DFT results

Within DFT-r2SCAN, Zr5Pd4Zn [P4/mmm] is found to have a ρλ product along the least favorable axis of 16.2 ×10⁻¹⁶ Ω m².
Within DFT-r2SCAN, monoclinic InTiS2 (indium titanium sulfide) [C2/m] is found to have a ρλ product along the least favorable axis of 61.0 ×10⁻¹⁶ Ω m².
Mn2Pd3Pt3 [Pmmm] was studied in DFT-r2SCAN, where its ρλ product along the least favorable axis equals 22.0 ×10⁻¹⁶ Ω m².
Within DFT-r2SCAN, orthorhombic Y2IrPtSi4 (yttrium iridium platinum silicide) [Amm2] is found to have a ρλ product along the least favorable axis of 40.1 ×10⁻¹⁶ Ω m².